Computed values

- Cu₂VO₃(AsO₄) (Cc), gap: HSE06, wavelength: 319, period: 87, width: 26, height: 131: Meep, on r2SCAN+U with the gap of HSE06 WGP extinction ratio at 319 nm 1.5 dB, wire-grid polarizer transmittance at 319 nm 92 %
- CaFe2O4-type BaLa₂O₄: strained cells' stresses (r2SCAN) input longitudinal modulus for the AMSET calculation 144 GPa